{"formula": "In₆As₅Sb", "sg": "P1̄", "case": "selenium-for-arsenic substitution (site 2 of 3), 1 in 10", "xc": "LDA", "electronic density of states near the Fermi level (within about 0.4 eV) [states/eV per atom]": 0.459}
{"formula": "GaZnCuY₃Mg₃", "sg": "P3", "case": "neutral carbon interstitial defect, 27-atom cell", "xc": "r2SCAN", "electronic density of states near the Fermi level (within about 0.4 eV) [states/eV per atom]": 0.662}
{"formula": "Ag₃Au₁₃", "sg": "Amm2", "xc": "PBEsol", "electronic density of states near the Fermi level (within about 0.4 eV) [states/eV per atom]": 0.289}
{"formula": "Fe₄ULiP₄", "sg": "Cmmm", "xc": "PBEsol+SOC", "electronic density of states near the Fermi level (within about 0.4 eV) [states/eV per atom]": 0.853, "alloy formation enthalpy from the I4/mmm parent compounds UFe₂P₂ and LiFe₂P₂ [meV atom⁻¹]": -7.882}
{"formula": "Ni₃IrZr₂Si₄", "sg": "P4̄m2", "case": "hafnium-for-zirconium substitution, 1 in 8", "xc": "r2SCAN", "electronic density of states near the Fermi level (within about 0.4 eV) [states/eV per atom]": 0.382}
{"formula": "AlPt₂", "sg": "Fm3̄m", "case": "palladium-for-platinum substitution, 1 in 16", "xc": "HSE06", "electronic density of states near the Fermi level (within about 0.4 eV) [states/eV per atom]": 0.225}
{"formula": "AlAu₂Sc", "sg": "Fm3̄m", "case": "neutral aluminum-on-scandium antisite, 32-atom cell", "xc": "mBEEF", "electronic density of states near the Fermi level (within about 0.4 eV) [states/eV per atom]": 0.388}
{"formula": "Hf₅Te₈", "sg": "C2/m", "xc": "PBEsol", "electronic density of states near the Fermi level (within about 0.4 eV) [states/eV per atom]": 0.454}
{"formula": "Ni₅Pt₃", "sg": "C2/m", "case": "gold-for-nickel substitution (next to 9 Ni and 3 Pt), 1 in 15", "xc": "HSE06", "remark": "doubtful: the cells may be in different spin or electronic states, so their differences needn't come from the stated change", "electronic density of states near the Fermi level (within about 0.4 eV) [states/eV per atom]": 0.251, "spin polarisation near the Fermi level [%]": 4.71, "total spin magnetic moment of the cell [μ_B]": 16.99, "largest local magnetic moment (spin contribution) [μ_B]": 1.275}
{"formula": "Al₅NiMo₂", "sg": "P4/mmm", "case": "neutral nickel-on-aluminum antisite (next to 8 Al and 4 Mo), 32-atom cell", "xc": "PBEsol", "electronic density of states near the Fermi level (within about 0.4 eV) [states/eV per atom]": 0.754}
{"formula": "Sr3Rh2Zn", "sg": "R-3c", "case": "neutral Zn vacancy, 24-atom cell", "xc": "r²SCAN+SOC", "electronic density of states near the Fermi level (within about 0.4 eV) [states/eV per atom]": 0.494}
{"formula": "Ti₆CN", "sg": "P3̄1c", "case": "neutral nitrogen-on-carbon antisite, 48-atom cell", "xc": "HSE06", "remark": "doubtful: the average over energy may be far from the value at the Fermi level itself, and can even change the other way", "electronic density of states near the Fermi level (within about 0.4 eV) [states/eV per atom]": 0.526}
{"formula": "TaMo3Se6Te2", "sg": "Cm", "case": "neutral Se vacancy (site 3 of 6), 24-atom cell", "xc": "r2SCAN", "remark": "doubtful: the average over energy may be far from the value at the Fermi level itself, and can even change the other way", "electronic density of states near the Fermi level (within about 0.4 eV) [states/eV per atom]": 0.215}
{"formula": "α′-Ag3In", "sg": "Pm-3m", "case": "Ni substituting for Ag, 8.33% Ni", "xc": "HSE06", "electronic density of states near the Fermi level (within about 0.4 eV) [states/eV per atom]": 0.279}
{"formula": "Ti6In2N", "sg": "P-3m1", "xc": "SOGGA", "electronic density of states near the Fermi level (within about 0.4 eV) [states/eV per atom]": 1.151}
{"formula": "Ti4MoCo3", "sg": "P4/mmm", "case": "Hf substituting for Ti (next to 4 Co, 4 Mo and 6 Ti), 1 in 16", "xc": "HSE06", "electronic density of states near the Fermi level (within about 0.4 eV) [states/eV per atom]": 0.637}